{"compound": "clean diamond(001)-2×1", "system": "neutral Al atom on C's site, 1.01 nm² cell", "method": "r2SCAN+rVV10", "remark": "includes a rearrangement of the surface; its electronic state is in doubt", "Bader charge of the Al atom (in the third atomic layer (under a dimer row)) [e]": 2.44}
{"compound": "silyl-transfer reaction SiF₄ + SiHCl₃ → SiCl₃SiF₃ + HF in the gas phase", "method": "transition-state theory with Eckart tunneling on r2SCAN-D4//ωB97X-D3(BJ)", "remark": "not checked against measurements", "log₁₀ of the second-order rate constant (cm³ molecule⁻¹ s⁻¹) in the infinite-pressure limit at 100 °C": -54.0, "log₁₀ of the second-order rate constant (cm³ molecule⁻¹ s⁻¹) in the infinite-pressure limit at 200 °C": -45.6, "log₁₀ of the second-order rate constant (cm³ molecule⁻¹ s⁻¹) in the infinite-pressure limit at 300 °C": -40.1, "log₁₀ of the second-order rate constant (cm³ molecule⁻¹ s⁻¹) in the infinite-pressure limit at 400 °C": -36.1}
{"compound": "pristine (110) face of RuAl", "system": "ordered monolayer of the alkyne C10H18 (R-C≡CH → RCC* + ½ H2, R = octyl), Γ = 3.99 molecules nm⁻², 1/cell", "method": "BEEF-vdW on rev-vdW-DF2 geometries", "remark": "not checked against measurements; r2SCAN+rVV10's magnetism here may be an artefact", "energy of reaction per attached molecule starting from the unfunctionalised substrate and the gas (negative if downhill) [eV]": -2.30, "WF of the uncoated surface [eV]": 4.91}
{"compound": "silicon-I", "system": "S_Si-Se_Si associate, overall spin moment 0 μB when the defect charge is +2, 1 μB when it is +1", "method": "HISS", "remark": "such values missed their lab check", "full width at half maximum of the emission band at 0 K for electron capture at charge +2 [eV]": 0.05, "PL FWHM (0 K, hole capture, initial charge +1) [eV]": 0.06}